compound; symmetry; functional; remark; energy relative to the composition-weighted average of Cd2Nb2O7 and Cd2Ta2O7 in their C2/m forms [meV atom⁻¹]
NbTaCd2O7; No. 8; HSE06; doubtful: it includes the strain energy of another functional's geometry; -0.157